Crystal & Case & Functional & Remark & Reverse E$_{a}$ relative to isolated adsorbed products [eV] \\
\hline
breakdown of Mo(PF$_{3}$)$_{6}$* into Mo(PF$_{3}$)$_{5}$* and PF$_{3}$* on an Mo(110) surface carrying a preadsorbed O layer of 6.8 atoms per nm² & 1.75 nm² cell & rev-vdW-DF2 & this method missed its lab check on clean surfaces' barriers; a bond is so stretched that an adsorbate may be little more than its pieces & 2.24 \\